## columbite MgNb₂O₆, element: Nb
PBEsol+U+V (U and V by linear response) results
PBEsol+U+V max. site moment: 0.00 μB